Simulation summary

zinc-blende ZnS, (110)-oriented surface, 3.9 Å film by HSE06@PBE => calculated minimum direct band gap 3.939 eV [experimental value: bulk ZnS (sphalerite, F-43m): band gap 3.6 eV (at Γ)]